Formula & Symmetry & Case & Functional & Result & measured \\
\hline
SrTiO & P-3m1 & - & r2SCAN & density 4.78 g/cm3; ΔE vs. competing phases 472 meV/atom; crystal binding energy relative to isolated atoms 4.64 eV atom⁻¹; N(E$_{F}$) 0.54 per eV per atom & - \\
Ba$_{2}$AgC & C2 & - & r2SCAN & density 4.67 g/cm3; ΔE vs. competing phases 61 meV/atom; crystal binding energy relative to isolated atoms 3.77 eV atom⁻¹; N(E$_{F}$) 0.77 per eV per atom & - \\
Gd & Fm-3m & - & r2SCAN & density 7.50 g/cm3; crystal binding energy relative to isolated atoms 3.96 eV atom⁻¹; N(E$_{F}$) 0.961 per eV per atom & Gd (P63/mmc): cohesive energy = 4.14 eV per atom (0 K); Gd (hcp, P63/mmc): density = 7.901 g/cm³ (297 K) \\
MgGeS$_{3}$ & P-1 & no spin & r2SCAN+rVV10 & density 2.90 g/cm3; crystal binding energy relative to isolated atoms 3.90 eV atom⁻¹ & - \\